We ran DFT-r2SCAN on lithium niobate (space group #161) (structure type LiNbO3, equal biaxial tensile strain parallel to (0001), stress-free along the normal) (remark: past the first instability in r2SCAN) and found that its distance between the Li-O neighbours that the load stretches most (at 6% biaxial strain) is 2.296 Å, its distance between the Li-O neighbours that the load stretches most (at 8% biaxial strain) is 2.438 Å, its distance between the Li-O neighbours that the load stretches most (at 8.5% biaxial strain) is 2.476 Å, its distance between the Li-O neighbours that the load stretches most (at 9% biaxial strain) is 2.529 Å, its distance between the Li-O neighbours that the load stretches most (at 10% biaxial strain) is 2.625 Å and its distance between the Li-O neighbours that the load stretches most (at 12% biaxial strain) is 2.926 Å.